DFT results

When an O atom (bonded to 1 In, 1 Ga and 1 Zn; to 1 In, 1 Ga and 2 Zn without the defect; 2.51 Å from the defect) at interstitial H (charge -1; as a hydroxyl; nearest metals Zn at 2.5 Å, Zn at 2.6 Å, In at 2.6 Å, In at 2.8 Å and Ga at 2.9 Å) in amorphous form of InGaZnO4 is calculated with LAK on r²SCAN geometries (remark: such values missed their lab check; a learned potential made the glass; metals trap two of the electrons, and in HSE06 such forms are almost never as stable as charge +1; includes a lasting rearrangement of the glass; the sign means little, as η is near 1), the ¹⁷O quadrupolar coupling constant C_Q is -2.12 MHz.